Simulation summary

[r2SCAN] GeSi2 (I4_1/amd, no. 141), P = 1 GPa (remark: doubtful: two programs disagree under PBEsol): κL,c(300 K) = 54.66 W/m·K
[r2SCAN] Lu6TeS12 (R-3): cell length a = 11.59 Å, length of lattice vector c = 11.10 Å, density ρ = 6.024 g cm⁻³, mean NN distance = 2.590 Å
[PET-OMAD-S (machine-learned potential)] PtPdGe4 (P4/mmm) (remark: without LO-TO splitting): highest optical phonon frequency at Γ = 199 cm-1
[r2SCAN] Ta2WAl (P4/mmm): ρ0λ within the basal plane = 15.17 10⁻¹⁶ Ω m², ρ0λ along c = 28.51 10⁻¹⁶ Ω m²
[PET-OMat-S (machine-learned potential)] HfZrSiP (R3m, no. 160) (remark: without LO-TO splitting): highest optical phonon frequency at Γ = 362 cm-1
[PBEsol] Mg3TaNb2Pt6 (Cmmm): mean density of states in a window of roughly ±0.4 eV centred on EF = 0.413 states/eV per atom, modulus of rigidity (Hill average) = 99.95 GPa, E_Hill = 252.5 GPa, highest Gamma-point phonon wavenumber of the calculated cell = 321.6 cm-1, E_mix (ref. MgTaPt2 and MgNbPt2, both P4/mmm) = -1.723 meV/atom, Poisson's ratio from the Hill-averaged bulk and shear moduli = 0.263
[MACE-MPA-0 (machine-learned potential)] HgBiOTe (C2) (remark: without LO-TO splitting): highest optical phonon frequency at Γ = 395 cm-1
[GW (G0W0 from PBEsol)] Cs3Li3As2 (R-3m): computed minimum direct band gap = 2.261 eV
[PET-MAD-S 1.6 (machine-learned potential)] V2Pd (Fmmm, no. 69) (remark: doubtful: it relaxed to a cell whose proportions differ from the given one's by over 8%; without LO-TO splitting): highest optical phonon frequency at Γ = 291 cm-1
[r2SCAN] rock salt cadmium monoxide, (110) plane strained biaxially by -0.75%: min. optical phonon freq. at Γ (imag. as negative) = 259.9 cm-1
[SevenNet-0 (machine-learned potential)] Gd2Ru3Pt (R-3m, no. 166): modulus of rigidity (Hill average) = 18.59 GPa, E_Hill = 53.82 GPa, C11 = 211.5 GPa, C12 = 173.4 GPa, C13 = 137.5 GPa, C33 = 224.0 GPa
[r2SCAN] Cd2Fe3Si (R-3m, no. 166): min. optical phonon freq. at Γ (imag. as negative) = 111.9 cm-1